Formula & System & Functional & Remark & per-cell infrared absorption intensity for light polarized normal to the surface [km/mol] \\
\hline
Si(100)-2×1 saturated with one NH2 and one H per dimer (NH2 groups aligned on one side of the row) & band of the symmetric N-H stretch of NH2 bonded to Hf and Si (one mode per cell) at the reacting site after the step N-H* + HfCl4 → N-HfCl3* + HCl, 1.2 nm² cell & rev-vdW-DF2 & not checked against measurements; the product may have lower forms & 4.0 \\